DFT results

- Ag2 Ru1 Sc3 (P4/mmm): AM05 DOS within ~0.2 eV of EF 0.733 states/eV per atom
- Ba4 Mo2 O1 S7 (C2/m): r²SCAN ΔEf -1.81 eV/atom
- IrGeSe (P-1), P substituting for Se, 1 in 12: r²SCAN a-axis length 6.147 Å, b lattice parameter 6.123 Å, unit-cell parameter c 6.248 Å, average bond length at the dopant site (4 nearest neighbors) 2.451 Å, atomic volume change ΔΩ/Ω0 -0.831 %
- Ag1 Cl6 In1 Li2 (R3): OFR2 calculated widest DOS gap near the Fermi level EF 2.340 eV, calculated electronic gap between occupied and empty levels 2.340 eV
- Te1 Ti1 (Pnma): r²SCAN+rVV10 DOS within ~0.2 eV of EF 0.654 states/eV per atom
- marcasite-type NiSe₂ (Pnnm), (100) facet, 12.1 Å film: GGA-PBEsol surface energy γ 0.83 J/m^2
- Ca1 Ga1 Si1 Zn2 (I-4m2), point defect Cd_{Ga}, 1 in 5: GGA-PBEsol substitution energy E_sub 0.43 eV
- Ir1 La2 (P-3m1), (10-10) facet, 14.6 Å film: PET-OMAD-S (machine-learned potential) surface energy γ 0.94 J/m^2
- Ca1 S1 Se1 Sn1 (I-4m2): r²SCAN average volume per atom 25.4 Å³/atom
- C5 Mo2 Si3 (Imm2): GGA-PBEsol average volume per atom 11.3 Å³/atom
- Cd2 S3 Te1 Zn2 (R3m), (11-20) facet, 6.1 Å film: N12-SX calculated bandgap 2.75 eV
- B1 Mg2 (C2/m), point defect C_{B}, 1 in 18: GGA-PBEsol substitution energy E_sub 0.67 eV
- Hg3 Pd4 Ta2 (C2/m): GGA-PBEsol DOS within ~0.4 eV of EF 0.633 states/eV per atom
- Au4 In1 Mg1 Sc2 (R-3m): r²SCAN a-axis length 4.726 Å, unit-cell parameter c 23.29 Å
- F6 Li2 Nb1 (P-31m), (10-10) facet, 4.3 Å film: HSE06 calculated bandgap 0.00 eV
- As1 Cd1 Pb1 Sb1 (I2₁2₁2₁): GGA-PBEsol calculated bandgap 0.00 eV
- LuCuAl (P-62m), (10-10) surface, 18.1 Å film: r²SCAN nearest-neighbor distance averaged over all atoms 2.662 Å, slab thickness between the outermost nuclei 16.96 Å, shortest interatomic distance d_min 2.525 Å
- In1 Ni1 Sb1 (F-43m), neutral point defect Vac_{In}, 24-atom cell, from the pure elements: optB88-vdW (remark: doubtful: it includes the strain energy of another functional's geometry) ΔEf 0.36 eV
- C2 Mg1 (P4₂/mnm), point defect Ba_{Mg}, 1 in 8: HSE06 substitution energy E_sub 0.96 eV
- Nb1 Ta11 (C2/m): LDA DOS within ~0.4 eV of EF 1.334 states/eV per atom
- Ti2VTa3Ge3 (Amm2): LDA (remark: doubtful: it includes the strain energy of another functional's geometry) ΔEf -0.44 eV/atom
- MgZn3Se3Te (P3m1), Bi substituting for Te, 1 in 4: optB88-vdW (remark: doubtful: the moment doesn't fit the electron count, so bands are partly filled on this k-mesh) total spin magnetic moment of the cell 0.555 Bohr magnetons, largest local magnetic moment (spin contribution) 0.244 Bohr magnetons
- Ni1 Ru4 Y5 (P4/mmm), (110) facet, 4.8 Å film: HISS calculated bandgap 0.00 eV
- Hg2 S3 Zn1 (Cmc2₁), (010) facet, 3.5 Å film: r²SCAN+D3(BJ)+SOC ionization energy 5.75 eV